First-principles data

NaTi5Se8 (C2/m, no. 12) by MS0 → density of states N(E) averaged over approximately E_F ± 0.4 eV 0.607 states/eV per atom
MnGeO3 (Cmcm), neutral Ge vacancy, 30-atom cell by DFT-PBEsol (remark: not the ground state) → total spin magnetic moment of the cell 26 μB, maximum atom-resolved spin moment 4.444 μB
perovskite TmMnO3 by DFT-PBEsol → total magnetic moment per atom 1.00 μ_B/atom
BiTe2 (C2/m) by r²SCAN+D3(BJ) → length of lattice vector a 18.34 Å, length of lattice vector b 4.425 Å, lattice constant c 13.22 Å